a fit to the RPA's screening (on r2SCAN's bands) predicts that CdGa4As4S [R3m] has an inverse screening length of 1.20 Å⁻¹.